When Bi7 C12 La21 Mn8 (111) [Fm-3m, no. 225] (outermost layer La, subsurface Mn and, on the other side, outermost layer Mn, subsurface 3 C) is calculated with r2SCAN, the mean surface energy γ is 0.94 J/m2 and the azimuthally averaged mean surface stress (tensile > 0) is 0.8 N/m. We ran r2SCAN on Cu2 Ge1 S3 Te1 Zn1 (010) [Cm, no. 8] (outermost layer Cu, subsurface S and, on the other side, outermost layer ZnGeTeS, subsurface Cu) and found that its mean surface energy γ is 0.47 J/m2 and its azimuthally averaged mean surface stress (tensile > 0) is 0.3 N/m. When Ga12 Ho4 Ni1 (111) [Im-3m, no. 229] (outermost layer 3 Ga, subsurface Ho4Ga6 and, on the other side, outermost layer Ni, subsurface 3 Ga) is calculated with r2SCAN, the mean surface energy γ is 1.18 J/m2 and the azimuthally averaged mean surface stress (tensile > 0) is 2.1 N/m. We ran r2SCAN on the (001) surface of CaPtGe2 [Cmcm] (ending in CaGe2 over Ge and, on the other side, ending in Ge over CaPt2) and found that its mean surface energy γ is 1.18 J/m2 and its azimuthally averaged mean surface stress (tensile > 0) is 0.9 N/m. When B6 Hf5 (001) [Cmmm, no. 65] (outermost layer Hf3B2, subsurface Hf2B4 and, on the other side, outermost layer Hf2B4, subsurface Hf3B2) is calculated with r2SCAN, the mean surface energy γ is 3.27 J/m2 and the azimuthally averaged mean surface stress (tensile > 0) is 2.6 N/m. When the (110) surface of C15 YFe2 [Fd-3m] (ending in Fe over YFe and, on the other side, ending in YFe over Fe) is calculated with r2SCAN, the mean surface energy γ is 1.62 J/m2 and the azimuthally averaged mean surface stress (tensile > 0) is 0.6 N/m. We ran r2SCAN on Ho5 Mg24 (100) [I-43m, no. 217] (outermost layer Ho, subsurface 2 Mg and, on the other side, outermost layer 2 Mg, subsurface 4 Mg) and found that its mean surface energy γ is 0.90 J/m2 and its azimuthally averaged mean surface stress (tensile > 0) is 0.4 N/m. When ordered BeSn0.5Si0.5P2 (101) [I-4, no. 82] (outermost layer half a layer of Be, subsurface P and Sn and, on the other side, outermost layer half a layer of Be, subsurface P) is calculated with r2SCAN, the mean surface energy γ is 1.21 J/m2 and the azimuthally averaged mean surface stress (tensile > 0) is 1.2 N/m.